First-principles data

* cubic FeNbV2 (Fm-3m, no. 225): HSE06 calculated bandgap 0.00 eV